DFT results

Task: estimate the scalar-relativistic CCSD(T) result for an isolated pair of neutral Be and Pb atoms (lowest electronic state found, head-on collision, by centre-of-mass energy) (remark: not checked against measurements).
Answer: r$_{min}$ at 300 eV 0.623 Å and r$_{min}$ at 1000 eV 0.4068 Å